First-principles data

We ran hybrid DFT (HSE06) on BaSrS$_{12}$ (space group C2, #5) and found that its mixing enthalpy with respect to C2/c BaS$_{6}$ and C2/c SrS$_{6}$ is 0.296 meV/atom.